Calculated properties

1. orthorhombic TiNbSiGe in Pmm2, #25: hybrid DFT (HSE06) (remark: doubtful) volume per atom 15.7 Å³ per atom
2. stannite Cu2CdSiTe4 in I-42m: hybrid DFT (HSE06) volume per atom 28.3 Å³ per atom
3. PbPtS3Te in P3m1: r2SCAN+rVV10 volume per atom 23.7 Å³ per atom
4. orthorhombic Mg2Al3In3 in C222, #21: DFT-PBEsol volume per atom 20.7 Å³ per atom
5. tetragonal Ti2Ni2Cu2InAl in P-4m2, #115: DFT-PBEsol volume per atom 13.5 Å³ per atom
6. tetragonal Pt2AgAu5 in I4/mmm, #139, -2% uniaxial strain along [110]: TM volume per atom 16.5 Å³ per atom
7. Mg3Cd3Se5Te in P3m1, -2.4% uniaxial strain along [0001]: DFT (r2SCAN) volume per atom 28.3 Å³ per atom
8. tetragonal BePbZn2S4 in I-42m, #121: DFT (r2SCAN) volume per atom 20.8 Å³ per atom
9. ScZrGe4 in F-43m: DFT (r2SCAN) volume per atom 18.5 Å³ per atom
10. tetragonal Sr2SbH in P4/nmm, #129: DFT (r2SCAN) volume per atom 27.3 Å³ per atom
11. LiTlS in P4/nmm: r2SCAN+rVV10 volume per atom 21.4 Å³ per atom
12. SrCaMo2O8 in I-4: DFT (LDA) volume per atom 12.9 Å³ per atom